First-principles data

| compound | space group | case | method | remark | result |
|---|---|---|---|---|---|
| Zn7STe6 | I-4m2, no. 119 | - | DFT-r2SCAN | - | ΔE_f -0.60 eV/atom |
| Ga8AsP3Sb4 | C2 | - | DFT-HSE06 | - | computed band gap 1.44 eV |
| Nb3ZnIn2 | P4/mmm, no. 123 | on the lattice of Zr3ZnIn2 | SG4 | - | compression modulus 80 GPa |
| CH6BF4N3 | R3m, no. 160 | at 2 GPa | r²SCAN+D3(BJ) | - | orientationally averaged effective hole mass (harmonic average) 3.092 m₀ |
| Sr4In5La | P4/mmm, no. 123 | - | r²SCAN+rVV10 | - | computed band gap 0.00 eV |
| WMoCo2 | P4/mmm, no. 123 | - | DFT (LDA) | - | DOS near E_F (about ±0.2 eV) 0.637 states/eV per atom; Fermi velocity averaged over the Fermi surface 4.889 10⁵ m/s |
| CBrN | P4/nmm | at 1.5 GPa | DFT (LDA) | - | cell volume per atom 18.4 Å³ per atom |
| MoReSe4 | P2_1/m, no. 11 | - | r²SCAN+D3(BJ) | - | cell volume per atom 20.8 Å³ per atom |
| Y4CGe2 | I4/mmm | - | SCAN+rVV10 | doubtful: it includes the strain energy of another functional's geometry | ΔE_f -0.81 eV/atom |
| Hf2ZrV3N6 | P-62m | - | PBEsol+DMFT | - | computed band gap 0.00 eV |
| Hf3PtS8 | P-3m1, no. 164 | - | PET-MAD-S 1.6+D3(BJ) (machine-learned potential) | - | Voigt–Reuss–Hill shear modulus 26.61 GPa; VRH Young's modulus 65.43 GPa; elastic modulus C11 150.4 GPa; elastic modulus C12 34.15 GPa; elastic modulus C13 11.52 GPa; elastic modulus C33 36.17 GPa |
| HfZrGe2O8 | C2/m | - | DFT-r2SCAN | - | ΔE_f -2.76 eV/atom |